With hybrid DFT (HSE06), we obtain for S replacing C paired with a C-on-Si antisite defect in 4H-silicon carbide (P6_3mc, #186) (lowest-energy configuration for each charge state) (remark: not checked against measurements) a (1+/0) level relative to the valence band maximum of 2.30 eV, a linear pressure coefficient of ε(+1/0) − E_VBM of -1 meV/GPa and a pressure coefficient of the (+1/0) transition level relative to the conduction band, as depth below the CBM of 4 meV/GPa.
Calculations on interstitial O paired with Ga replacing Al in corundum (alumina) (lowest-energy configuration for each charge state) with hybrid DFT (HSE06) (remark: not checked against measurements) yield a (0/2-) level relative to the valence band maximum of 4.18 eV, a linear pressure coefficient of ε(0/-2) − E_VBM of 10 meV/GPa and a pressure coefficient of the (0/-2) transition level relative to the conduction band, as depth below the CBM of 41 meV/GPa.
Calculations on K replacing Sb in rhombohedral antimony telluride (R-3m, #166) with DD-RSH-CAM + a hydrogenic model with r2SCAN's band mass (remark: an unsure finite-size correction; spin-orbit coupling matters here, and is left out; this method missed its lab check) yield a (0/1-) level relative to the valence band maximum of 0.00 eV, a (0/1-) level's depth below the conduction band minimum of 0.28 eV, a (1-/2-) level relative to the valence band maximum of 0.00 eV and a (1-/2-) level's depth below the conduction band minimum of 0.28 eV.
With hybrid DFT (HSE06), we obtain for a Mn interstitial defect in ordered Hf0.5Zr0.5O2 (Cmmm, #65) (remark: a lower state may be missing; less sure for a partly filled d or f shell; a charge may not be stable; an unsure finite-size correction; the carriers may be the host's own; the host's gap may be too narrow; this method missed its lab check) a (5+/4+) level relative to the valence band maximum of 0.05 eV and a (5+/4+) level's depth below the conduction band minimum of 5.30 eV.
Calculations on Ni on Ge's site in diamond-cubic Ge (Fd-3m) (in its lowest form at each charge) with DFT (r2SCAN) (remark: the spin is unsure) yield a (0/1-) level relative to the valence band maximum of 0.17 eV, a linear pressure coefficient of ε(0/-1) − E_VBM of -2 meV/GPa and a pressure coefficient of the (0/-1) transition level relative to the conduction band, as depth below the CBM of 49 meV/GPa. As measured, Ge (Fd-3m) has a defect level above the valence band of 0.215 eV (for Ni, substitutional acceptor, 0/-, p-type, Arrhenius activation energy, DLTS).
Calculations on interstitial W in rhombohedral BaTiO3 (R3m) with DD-RSH-CAM (remark: a lower state may be missing; spin-orbit coupling matters here, and is left out; less sure for a partly filled d or f shell; an unsure finite-size correction; the guest may have taken a host atom's site; this method missed its lab check) yield a (6+/5+) level relative to the valence band maximum of 2.57 eV and a (6+/5+) level's depth below the conduction band minimum of 2.62 eV.
Calculations on an adatom of Y on free-standing monolayer 1T-PtSe2 with r2SCAN+rVV10 (remark: such values missed their lab check) yield a (2+/1+) level relative to the valence band maximum of -0.40 eV, a (2+/1+) level's depth below the conduction band minimum of 1.97 eV and a Fermi-level position of the +2/+1 charge-state transition, with the vacuum level as zero of -6.35 eV.
With DD-RSH-CAM, we obtain for Ir on La's site in hexagonal La2O3 (P-3m1) (remark: spin-orbit coupling matters here, and is left out; less sure for a partly filled d or f shell; r2SCAN misplaces the host's 4f levels; the host's gap may be too wide) a (3+/2+) level relative to the valence band maximum of 1.96 eV, a (3+/2+) level's depth below the conduction band minimum of 4.27 eV, a (0/1-) level relative to the valence band maximum of 3.40 eV, a (0/1-) level's depth below the conduction band minimum of 2.83 eV, a (1-/2-) level relative to the valence band maximum of 3.88 eV and a (1-/2-) level's depth below the conduction band minimum of 2.35 eV.